DFT (r2SCAN) predicts that orthorhombic Li2SmTl4 in No. 51 has a formation energy of -0.3 eV per atom. hybrid DFT (HSE06) predicts that tetragonal RbAl(CN2)2 in No. 140 has a computed band gap of 4.9 eV. r2SCAN with spin-orbit coupling predicts that Rb2BaOsO6 in R-3 has a spin splitting at the valence edge in r2SCAN of 0.000 meV, a Rashba coefficient of the valence edge in r2SCAN of 0.00 eV Å, a spin splitting at the conduction edge in r2SCAN of 0.000 meV, a Rashba coefficient of the conduction edge in r2SCAN of 0.00 eV Å and a valley splitting of the valence edge in r2SCAN of 0.000 meV. DFT (r2SCAN) predicts that cubic PbZrO3 has a formation energy of -2.7 eV per atom. Measurements on Fe2SiO4 (Fd-3m) find a bulk modulus of 197 GPa (spinel, pressure derivative assumed 4, static compression XRD). r2SCAN+U gives γ-Fe2SiO4 in No. 227 a bulk modulus of 200 GPa. r2SCAN+rVV10 gives trigonal MgV2O3 in No. 164 a magnetic moment of 0.0 μB per atom. hybrid DFT (HSE06) gives NiMnTeO6 in P42nm a computed least direct gap of 1.94 eV and a density of 6.12 g/cm³. DFT (PBE) predicts that Lu3S4I in Cc has a volume of 27 Å³ per atom.